Task: estimate the SG4 result for CuO2F in C2221.
Answer: mean density of states in a window of roughly ±0.2 eV centred on E_F 0.140 states/eV per atom